Simulation summary

- cyclo[C(CH2CH3)CH2CH2CHCH] adsorbed on Ni(111): r2SCAN+rVV10//rev-vdW-DF2 (remark: the same calculation in rev-vdW-DF2 missed its lab check) formation energy with CH4(g) and H2(g) as reference states 5.74 eV
- splitting of surface-bound IrF into adsorbed iridium and fluorine atoms on Ir(111): harmonic transition-state theory on RPBE//rev-vdW-DF2 log10 of the rate constant of the forward reaction in s⁻¹ at 200 °C -3.3, log10 of the rate constant of the forward reaction in s⁻¹ at 300 °C -0.6, log10 of the rate constant of the forward reaction in s⁻¹ at 400 °C 1.4, log10(k_rev/s⁻¹) at 300 °C, per site at unit coverages 12.8
- AlCl on the mixed aluminum/rhodium-terminated RhAl (110) surface: RPBE//rev-vdW-DF2 (remark: the same calculation in rev-vdW-DF2 missed its lab check on binding energies) harmonic-oscillator adsorption free energy at 10 Pa, 200 °C -1.49 eV, harmonic-oscillator adsorption free energy at 10 Pa, 300 °C -1.25 eV, harmonic-oscillator adsorption free energy at 10 Pa, 400 °C -1.02 eV
- pair of neutral Cu and Re atoms in vacuum, lowest-energy electronic solution found, vs. two non-interacting atoms: scalar-relativistic Hartree-Fock (remark: not checked against measurements) interatomic potential at 0.8 Å 421.8 eV, interatomic potential at 0.9 Å 249.2 eV
- gaseous CFClI2⁺, doublet, rearranged, cation of: chlorofluorodiiodomethane: ωB97X-D3(BJ) energy of zero-point vibrations 0.264 eV, lowest harmonic vibrational frequency 144 cm-1, highest normal-mode frequency (harmonic) 1187 cm-1
- bare Cu(111) versus methylated amorphous SiO2 (a model of SiOCH), with 2.8 Si-CH3 and 1.4 OH per nm², initial uptake of HfCl4 after the inhibitor acetylacetone (enol) (100 Pa; a layer with a one-molecule gap in each cell wherever it stays), precursor at 10 Pa: transition-state theory on rev-vdW-DF2//r2SCAN+rVV10 (no better than guessing on published processes) (remark: this method missed its lab check on sticking probabilities; first steps on ideal surfaces, not a film's selectivity; one patch of a glass that a learned potential made; the limits are for a further step that takes 1 s or no time; the slab may have a lower form; this approach missed its lab check on selectivity; uptake on Cu(111) may be too high) minimum log10 ratio of the uptake rate on Cu(111) to that on SiOCH at 150 °C -7.3, minimum log10 ratio of the uptake rate on Cu(111) to that on SiOCH at 250 °C -8.1, minimum log10 ratio of the uptake rate on Cu(111) to that on SiOCH at 350 °C -8.7, upper limit of log10 of the uptake rate on Cu(111) over that on SiOCH at 150 °C 1.5, upper limit of log10 of the uptake rate on Cu(111) over that on SiOCH at 250 °C 2.0, upper limit of log10 of the uptake rate on Cu(111) over that on SiOCH at 350 °C 2.3
- 3-atom ruthenium cluster supported on monolayer SnS2 in the 1T phase, best structure from the search, no reaction with the substrate: rev-vdW-DF2 (remark: the same calculation in r2SCAN+rVV10 missed its lab check; a much lower form may have been missed; rests on an intact structure that is metastable against reacting with the surface; its magnetic state differs between methods; the flat form isn't level) binding energy per atom relative to isolated adatoms (positive = bound) -0.65 eV, dissociation energy for loss of one atom as an isolated adatom 0.35 eV, E_form per atom (vs. bulk metal) 2.15 eV, per-atom atomisation energy of the adsorbed cluster into gas-phase atoms, leaving the clean slab 5.01 eV
- Nb5Pd4As4 (#87), relaxed using the r2SCAN functional: r2SCAN + SOC + Boltzmann transport with a constant mean free path (remark: not checked against measurements) relative resistivity change in a transverse magnetic field (orbital effect, averaged over three axes, B times mean free path of 100 T nm) 2.1 %, relative resistivity change in a transverse magnetic field (orbital effect, averaged over three axes, B times mean free path of 1000 T nm) 63 %, longitudinal orbital MR (three-axis average, field × mean free path = 100 T nm) 0.83 %, longitudinal orbital MR (three-axis average, field × mean free path = 1000 T nm) 19 %
- Pca2₁ HfO2 with 6.25% La on cation sites and 3.12% F on anion sites, zero external stress, random alloy modelled by one Hf30La2O62F2 SQS: DFT (LDA) orientationally averaged static dielectric constant, clamped cell 21.8, clamped static relative permittivity along a (long axis) 19.2, ε_22(0), electronic plus ionic, at fixed strain 23.8, ε_c at fixed strain (static, polar axis) 22.3
- Ti-doped tetragonal ZrO2 (P42/nmc) with 6.25% of the cation sites substituted, film constrained in plane to the (001) net of the polar phase, biaxially strained by +1%, own lowest-energy orientation, alloy modeled by one Zr30Ti2O64 SQS: r2SCAN+rVV10 (remark: the tetragonal cell is distorted, and is tetragonal only on average) density ρ 5.852 g/cm3, effective polar optical phonon frequency 227 cm-1
- monoclinic hafnium dioxide (#14), La–vacancy complex (LaHf–VO), on O bonded to 3 Hf at 2.08 Å on average, magnetization 1 μB per cell at charge 0 and 0 μB per cell at charge -1: DFT-HSE06 (remark: the host also self-traps holes; such values missed their lab check) 0 K emission peak width (FWHM) for capture of a VBM hole by the -1 charge state 0.48 eV
- rutile germanium oxide, O monovacancy (VO), charge +1, spin 1/2, about C2v symmetry, nucleus: O with 3 Ge at 1.85 to 1.95 Å, 3.35 Å from the atom with the most spin, mean of 4 alike: r2SCAN on HSE06 geometries (remark: this charge is never the stable one; in a test radical the isotropic part was over 25% off the all-electron value) ¹⁷O Fermi contact term -13.7 MHz, A_dip(¹⁷O) (A∥ = A_iso + 2A_dip) -2.57 MHz